{"compound": "Sr3MoO6", "space_group": "P21/c, #14", "system": "-1% isotropic strain within the (100) plane", "method": "GGA-PBEsol", "calculated smallest direct gap [eV]": 2.551}